{"compound": "KVO3·H2O", "space_group": "Pna21", "method": "r2SCAN", "volume per atom [Å^3/atom]": 12}
{"compound": "N4Si2Ta", "space_group": "P-6m2", "method": "r2SCAN", "volume per atom [Å^3/atom]": 12}
{"compound": "AlCl2Cs2CuF4", "space_group": "P21/m", "method": "HSE06", "volume per atom [Å^3/atom]": 30}
{"compound": "AlNi7P", "space_group": "Pmmm", "method": "LDA", "volume per atom [Å^3/atom]": 11}
{"compound": "Fe3Ni2Sb4", "space_group": "P42/m", "method": "r2SCAN", "volume per atom [Å^3/atom]": 18}
{"compound": "M'-type O4TaTm", "method": "r2SCAN", "volume per atom [Å^3/atom]": 12}
{"compound": "NiAs-type ScTe", "method": "r2SCAN+rVV10", "volume per atom [Å^3/atom]": 25}
{"compound": "AsCuGeTe", "space_group": "C2/m", "method": "r2SCAN", "volume per atom [Å^3/atom]": 25}
{"compound": "BaBeO2", "space_group": "I-42d", "method": "r2SCAN", "volume per atom [Å^3/atom]": 13}
{"compound": "ZrSF2", "space_group": "Pmma", "method": "r2SCAN", "volume per atom [Å^3/atom]": 18}
{"compound": "Cs2HfS4", "space_group": "Pbca", "method": "r2SCAN+rVV10", "volume per atom [Å^3/atom]": 30}
{"compound": "Ba2CaCu2Si2", "space_group": "R-3m", "system": "no spin", "method": "r2SCAN+rVV10", "volume per atom [Å^3/atom]": 28}